GW (G₀W₀@HSE06) gives InTaO4 (I41/a) (on the lattice of BiTaO4) a calculated band gap of 3.9 eV. PBEsol predicts that KBaTi2O6 (Pmm2) has a calculated band gap of 0.0 eV.